DFT results

PBEsol run on Heusler ErPd2In, neutral vacant Pd site (Va_Pd), 32-atom supercell finished: mean radial shift ⟨Δr⟩ of the defect's first neighbours (negative if inward) = -0.031 Å, largest displacement of a host atom = 0.109 Å
r²SCAN run on HfZrIr4Zn2 (space group P4/mmm), neutral vacant Zr site (Va_Zr), 32-atom supercell finished: mean radial shift ⟨Δr⟩ of the defect's first neighbours (negative if inward) = -0.082 Å, largest displacement of a host atom = 0.082 Å
r²SCAN run on Ba2PdAuAl4 (space group Amm2), neutral vacant Au site (Va_Au), 32-atom supercell finished: mean radial shift ⟨Δr⟩ of the defect's first neighbours (negative if inward) = -0.016 Å, largest displacement of a host atom = 0.215 Å
r²SCAN run on Ti3Ir (space group Immm), neutral Ti-on-Ir antisite, 36-atom cell finished: mean radial shift ⟨Δr⟩ of the defect's first neighbours (negative if inward) = 0.038 Å, largest displacement of a host atom = 0.126 Å
r²SCAN run on Ge3Sn2SiN8 (space group Pm), neutral antisite Si on the Ge sublattice (Si_Ge) (site 1 of 3), 28-atom supercell finished: mean radial shift ⟨Δr⟩ of the defect's first neighbours (negative if inward) = -0.091 Å, largest displacement of a host atom = 0.133 Å
r²SCAN+D3(BJ) run on PtSeTe (space group P3m1), neutral antisite Te on the Pt sublattice (Te_Pt) (site 5 of 5), 45-atom supercell finished: mean radial shift ⟨Δr⟩ of the defect's first neighbours (negative if inward) = 0.248 Å, largest displacement of a host atom = 0.344 Å
r²SCAN run on TaCoSi (space group Pnma), neutral vacant Ta site (Va_Ta), 24-atom supercell finished: mean radial shift ⟨Δr⟩ of the defect's first neighbours (negative if inward) = -0.044 Å, largest displacement of a host atom = 0.167 Å
r²SCAN run on Ti3Cu (space group P4/mmm), neutral antisite Cu on the Ti sublattice (Cu_Ti) (next to 4 Cu and 8 Ti), 32-atom supercell finished: mean radial shift ⟨Δr⟩ of the defect's first neighbours (negative if inward) = -0.024 Å, largest displacement of a host atom = 0.091 Å
r²SCAN run on Mg2ScGe (space group P4/mmm), neutral Sc vacancy, 32-atom cell finished: mean radial shift ⟨Δr⟩ of the defect's first neighbours (negative if inward) = -0.125 Å, largest displacement of a host atom = 0.280 Å
r²SCAN run on WMo4N5 (space group P-6m2), neutral vacant N site (Va_N) (site 2 of 3), 40-atom supercell finished: mean radial shift ⟨Δr⟩ of the defect's first neighbours (negative if inward) = -0.027 Å, largest displacement of a host atom = 0.106 Å
r²SCAN run on Ca3Pt3Cu (space group Cmcm), neutral vacant Ca site (Va_Ca) (14-fold site), 42-atom supercell finished: mean radial shift ⟨Δr⟩ of the defect's first neighbours (negative if inward) = -0.027 Å, largest displacement of a host atom = 0.205 Å
r²SCAN run on HfTi3C2N2 (space group P4/mmm), neutral N vacancy (next to 6 Ti), 32-atom cell finished: mean radial shift ⟨Δr⟩ of the defect's first neighbours (negative if inward) = 0.140 Å, largest displacement of a host atom = 0.145 Å